DFT results

We ran r2SCAN+rVV10//rev-vdW-DF2 on adsorbed SiH(CH3)3 → adsorbed Si(CH3)3 + adsorbed H on Ru(0001) bearing 3.1 Me-amd ligands per nm² (1.59 nm² cell, Me-amd: N,N'-dimethylacetamidinate) (remark: the same calculation in rev-vdW-DF2 missed its lab check on clean surfaces' barriers; the barrier may be too high, as the path starts above the reactants' lowest state; the clean surface's cell may differ in width; the clean surface's value is doubtful) and found that its difference in gas-referenced transition-state energy between the covered and clean surfaces (covered − clean) is 0.89 eV.

When the reaction Si2H6* → 2 SiH3* on Si-terminated tetragonal MoSi2(112) precovered with 2.4 (CH3)3CN per nm² (slab area 1.65 × 10⁻¹⁴ cm² per cell) is calculated with optB88-vdW//rev-vdW-DF2 (remark: the same calculation in rev-vdW-DF2 missed its lab check on clean surfaces' barriers; the clean surface's cell may differ in width), the difference in gas-referenced transition-state energy between the covered and clean surfaces (covered − clean) is 0.72 eV.

When the dissociation of AlH(CH3)2* into AlH(CH3)* and CH3* on the Al-terminated Al3Ta(110) slab precovered by CH3 at 8.6 per nm² (slab area 1.4 × 10⁻¹⁴ cm² per cell) is calculated with optB88-vdW//rev-vdW-DF2 (remark: the same calculation in rev-vdW-DF2 missed its lab check on clean surfaces' barriers; the layer has a lower arrangement that the search missed; the surface itself rearranges; the layer rearranges into a higher form than its reference, and a lower one may exist; only an estimate, as no saddle converged; a reactant or product has no intact minimum; it binds differently on the clean surface), the difference in gas-referenced transition-state energy between the covered and clean surfaces (covered − clean) is 1.18 eV.

When decomposition of adsorbed RhH(PF3)4 to adsorbed RhH(PF3)3 and adsorbed PF3 on Rh(111) with 7.6 preadsorbed H atoms per nm² (slab area 1.57 × 10⁻¹⁴ cm² per cell) is calculated with RPBE//rev-vdW-DF2 (remark: it binds differently on the clean surface; the clean surface's value is doubtful), the difference in gas-referenced transition-state energy between the covered and clean surfaces (covered − clean) is -0.25 eV.